Ba3Sr4Ca2 (space group C2/m) / DFT (r2SCAN) / volume: 56.6 Å³ per atom